First-principles data

formula	system	theory	remark	result
alpha-alumina	complex of a carbon substitutional on oxygen and a carbon substitutional on oxygen, defect charge -2, C1 point symmetry	r2SCAN	-	avg. C–Al separation (3 Al neighbours, C of the defect more distant from its closest Al) 1.918 Å; average C–Al bond length (3 bonds) for the defect C atom closer to its nearest Al 1.894 Å; net spin magnetic moment 0 Bohr magnetons
H<sub>2</sub>* → 2 H* on SiCl-precovered Mo(321) (5.4 SiCl/nm²)	A = 1.11 nm²	harmonic transition-state theory on optB88-vdW//rev-vdW-DF2	the same calculation in rev-vdW-DF2 missed its lab check on clean surfaces' barriers; an adsorbed state may be short-lived; the layer is metastable	log10 of the reverse rate constant in s⁻¹ at 300 °C, per site at unit coverages 5.5